First-principles data

Task: estimate the LAK result for La6OSSc2 (Fm-3m) (remark: doubtful: it includes the strain energy of another functional's geometry).
Answer: energy of mixing from La3ScO and La3ScS in the Pm-3m structure -13.38 meV/atom